Calculated properties

With PBE0-D3(BJ)//ωB97X-D3(BJ), we obtain for the reaction TeF2(g) → TeF(g) + F(g) (remark: not checked against measurements) a bond cleavage energy at 0 K of 3.54 eV.
Calculations on the reaction Ru(C6H6)(chd)* → Ru(cyclo[CCHCHCHCHCH])(chd)* + H* on Ru(10-15) (chd: 1,3-cyclohexadiene) with harmonic transition-state theory on rev-vdW-DF2 (remark: this method missed its lab check on barriers) yield a log₁₀ of the forward rate constant kf (s⁻¹) at 200 °C of 11.7, a log₁₀ of the forward rate constant kf (s⁻¹) at 300 °C of 12.0, a log₁₀ of the forward rate constant kf (s⁻¹) at 400 °C of 12.2, a common logarithm of the rate constant of the back reaction in s⁻¹ per site, at 300 °C and unit coverages of -6.0 and a log10 of the reaction probability per gas-surface collision at 300 °C of 0.0.
Calculations on Hf-site Re in ferroelectric orthorhombic hafnium oxide with DFT-HSE06 yield a minimum Re–O interatomic distance in charge state -3 of 2.06 angstrom and a displacement of Re from the lattice site in charge state -3 of 0.71 angstrom.
With DFT-HSE06, we obtain for amorphous indium gallium zinc oxide (In:Ga:Zn = 1:4:1 in atomic ratio) with interstitial hydrogen (mean over 6 sites with 1×Ga + 1×Zn around each) (remark: a learned potential made the glass; not checked against measurements; in r2SCAN it would probably ionise first at some sites; a larger cell would probably lower r2SCAN's barrier at some sites) a lowest single-hop barrier from metal-bound H to hydroxyl, charge state -1 of 1.43 eV.
Calculations on 1/3[-1-123](11-22) slip in zinc oxide in #186 (d = 1.04 Å between the atomic planes on either side of the cut) with LDA on r2SCAN geometries (remark: not checked against measurements) yield an unstable stacking fault energy γ_usf with relaxation only normal to the slip plane of 1776 mJ/m².
Calculations on a Ga atom (neighbours O at 1.83, 1.85 and 1.87 Å; H at 1.63 Å; nearest metal Ga at 3.10 Å; 1.63 Å from the defect) at an O vacancy holding one H (charge +1; as H on metal; the missing O was bonded to 1 Ga and 2 Zn; nearest metals Ga at 1.7 Å, Zn at 1.8 Å, Zn at 2.4 Å, Zn at 3.3 Å and Zn at 3.4 Å) in low-density amorphous InGaZnO4 (5.53 g/cm³) with r2SCAN ΔSCF (remark: not checked against measurements; a learned potential made the glass; without the cell's charged background, about 0.2 eV higher per unit of positive charge) yield a ΔEB(Ga 2p) with respect to the pristine-film Ga average of 0.44 eV.
Calculations on SnO2 (P42/mnm) doped on the Sn site at an atomic ratio Sb/(Sb+Sn) of 6.25% (1.7×10²¹ cm⁻³) (periodic charge-neutral doping, pristine r2SCAN lattice constants, SOC not included) with DFT-r2SCAN (remark: the same calculation in HSE06 missed its lab check) yield a BM shift (undoped host, RBA, same electron density n) of 1.818 eV, an electron effective mass from the plasma frequency (undoped host, rigid bands, same n) of 0.454 mₑ and an unscreened plasma energy Ep for an equal density of conduction electrons in the frozen band structure of the undoped crystal of 2.29 eV.
With collision theory for hard spheres 5 Å across, we obtain for the abstraction reaction MoCl5 + SiCl3 → MoCl4 + SiCl4 in the gas phase (remark: not checked against measurements; no saddle was found, and the real rate may be far lower) a log10 of an upper limit on the rate constant (cm³ molecule⁻¹ s⁻¹) at 100 °C in the high-pressure limit of -9.6, a log10 of an upper limit on the rate constant (cm³ molecule⁻¹ s⁻¹) at 200 °C in the high-pressure limit of -9.6, a log10 of an upper limit on the rate constant (cm³ molecule⁻¹ s⁻¹) at 300 °C in the high-pressure limit of -9.5 and a log10 of an upper limit on the rate constant (cm³ molecule⁻¹ s⁻¹) at 400 °C in the high-pressure limit of -9.5.
Calculations on a Zn atom (bonded to 4 O; 3.98 Å from the defect) at an O vacancy holding two H (charge 0; as two H on metals; the missing O was bonded to 2 Ga and 1 Zn; nearest metals Zn at 1.9 Å, Ga at 1.9 Å, Ga at 2.1 Å, Ga at 3.0 Å and Ga at 3.1 Å) in a-InGaZnO (In:Ga:Zn = 1:1:4) with HSE06 on r2SCAN geometries (remark: such values missed their lab check; a learned potential made the glass; includes a lasting rearrangement of the glass; the sign means little, as η is near 1) yield a zinc-67 quadrupolar coupling C_Q of -11.7 MHz.
Calculations on randomly distributed C interstitials in molybdenum in #229 (N_defects/N_sites = 6.0/100, static ions, directional average) with LDA + Kubo-Greenwood on PBEsol geometries (remark: not checked against measurements) yield a residual resistivity ρ0 of 32.6 μΩ cm and a residual resistivity per unit defect concentration of 5.4 μΩ cm per % of sites.
With rev-vdW-DF2, we obtain for the surface reaction AlBr2Cl_ads → AlBrCl_ads + Br_ads on Al3Sc(111), Al/Sc termination (remark: this method puts whole depositions too far uphill) a ΔEr (each adsorbed species calculated separately) of -0.21 eV.
With r2SCAN+rVV10, we obtain for a free-standing (110) film of 6 cation layers cut from tetragonal (P42/nmc) ZrO2 (indexed on a 3.6 × 3.6 × 5.2 Å cell, with 1 × (O replaced by NH) on each face per 26 Å² cell) (remark: not checked against measurements; it may have no barrier to the lower form; sensitive to the arrangement of H; only metastable) an absolute vacuum-level difference between the two surfaces of 0.01 eV and a shift in bulk-based ionization potential from the bare-slab value (averaged over both surfaces) of -0.96 eV.
Calculations on V-doped polar orthorhombic (Pca2_1) ZrO2 with V on 12.5% of the cation sites and compensating vacancies on 3.12% of the cation sites (no applied stress, one SQS realization with cell contents Zr27V4O64) with DFT-HSE06 (remark: the polar phase is strongly distorted) yield a mean strain-clamped static permittivity, electronic plus ionic of 33.9, a static k value along the long a-axis at fixed strain of 22.0, a low-frequency dielectric constant along [010], clamped cell of 31.7 and an εc at fixed strain (static, polar axis) of 47.9.
With PBE0-D3(BJ)//ωB97X-D3(BJ), we obtain for the gas-phase dissociative ionization e⁻ + BCl2(NEt2) → BCl2 + NEt2⁺ (rearranged) + 2 e⁻ (remark: not checked against measurements) a thermochemical threshold at 0 K of 10.34 eV.
With RPBE-D3//r2SCAN+rVV10, we obtain for SiH4 on the clean diamond(100)-(2×1) surface with symmetric dimers (not dissociated, surface concentration 0.99E14 cm-2) (remark: the same calculation in r2SCAN+rVV10 missed its lab check; at best metastable, as a reacted form is lower in r2SCAN+rVV10) an adsorption energy E_ads (negative = exothermic) of -0.17 eV.
Calculations on Ge-site Mg in cristobalite-like germanium diselenide in #122 with r2SCAN+rVV10 with HSE06 band edges + a polaron self-interaction correction (remark: a charge may not be stable; such peaks were too low in GaN) yield an emission maximum assuming radiative electron capture by a center of charge -1 of 1.11 eV.
Calculations on missing N atom near the interface of a Si3N4 film on Si(001) (a-Si3N4 side, 1.6 Å from interface 2, site with 3 Si nearest neighbors) with HISS (remark: one site in one model; shallow levels aren't counted) yield an equilibrium charge state for any Fermi level position in the Si gap of 1 e.
Calculations on an ordered alloy with Sn on 1 of 8 Si sites in Si in Fd-3m (neutral Si7Sn cell of symmetry P-43m, in tension along [111], other stresses relaxed) with DFT-r2SCAN yield a bond length d of the most stretched Si–Si pair at a tensile strain of 0% of 2.380 angstrom, a bond length d of the most stretched Si–Si pair at a tensile strain of 1% of 2.396 angstrom, a bond length d of the most stretched Si–Si pair at a tensile strain of 2.5% of 2.421 angstrom, a bond length d of the most stretched Si–Si pair at a tensile strain of 5% of 2.465 angstrom, a bond length d of the most stretched Si–Si pair at a tensile strain of 7.5% of 2.518 angstrom and a bond length d of the most stretched Si–Si pair at a tensile strain of 10% of 2.577 angstrom.
With r2SCAN-D4//ωB97X-D3(BJ), we obtain for the reactant complex of the gas-phase reaction HfCp2Cl2 + HOSiH2OSiH2OH → Hf(OSiH2OSiH2OH)Cp2Cl + HCl (singlet; path: proton relay through the neighboring OH; second reactant: a molecular model of a pair of neighbouring silanols; surface modeled: silica) (remark: not checked against measurements) a relative enthalpy ΔH at 298 K (isolated reactants taken as zero) of -45.3 kJ/mol.
Calculations on the reaction HF(g) → HF(surface, split or whole) on initially bare bixbyite Y2O3(111), after adsorbing 9.3 HF per nm² (1.94 nm² cell) with rev-vdW-DF2//r2SCAN+rVV10 (remark: not checked against measurements; a rebuilt layer, which a real surface needn't reach) yield a mean ΔE_rxn from zero up to this coverage of -1.87 eV and a mean energy change of the reaction on going from 6.2 nm⁻² to this coverage of -1.31 eV.
Calculations on a neutral Kr atom interacting with a neutral Sr atom in vacuum (lowest state found, impact parameter b = 0, vs. Ecm) with scalar-relativistic MP2 (remark: not checked against measurements; less sure, as one determinant describes the pair poorly) yield a distance of closest approach r0 at E = 100 eV of 1.195 angstrom.
With DFT-r2SCAN, we obtain for an In atom (bonded to 4 O and 1 H; to 5 O without the defect; 1.96 Å from the defect) at an O vacancy holding one H (charge +1; as H on metal; the missing O was bonded to 3 In; nearest metals In at 2.0 Å, In at 2.1 Å, In at 2.5 Å, Ga at 3.2 Å and In at 3.5 Å) in amorphous In-Ga-O with In:Ga = 1:1 (remark: such values missed their lab check, which had only other elements; a learned potential made the glass; the sign means little, as η is near 1) an indium-115 quadrupolar coupling C_Q of 258 MHz and an EFG asymmetry parameter η of 0.91.
With ωB97X-D3(BJ), we obtain for gaseous ZrF3(OH)⁻ (doublet, anion of: trifluoro(hydroxo)zirconium) a zirconium–fluorine distance (centre to ligand) of 1.995 angstrom, a Zr–O separation of 2.009 angstrom, a smallest F–Zr–F valence angle of 93 deg, a largest fluorine–zirconium–fluorine bond angle of 140 deg, a narrowest F–Zr–O angle of 97 deg and a maximum bond angle θ(F-Zr-O) of 148 deg.
With scalar-relativistic MP2, we obtain for an isolated pair of neutral In and W atoms (lowest electronic state found, spin-unrestricted) (remark: less sure, as one determinant describes the pair poorly; unlike r2SCAN's) a net number of unpaired electrons at 1.8 Å of 1.